Calculated properties

[rev-vdW-DF2] Rh(211) with adsorbed Rh(CO)₂: shortest bond from adsorbate Rh to surface Rh = 2.61 Å, nearest surface Rh distance from adsorbate C = 1.97 Å, d_max(Rh-C) within the adsorbate = 2.09 Å, d_max(C-O) within the adsorbate = 1.19 Å